At the rev-vdW-DF2 level, In₅SbTe₉ [P31m, #157] (remark: doubtful) shows an excess enthalpy over a mechanical mixture of P-3m1 Sb₂Te₃ and P-3m1 In₂Te₃ of -10.31 meV/atom.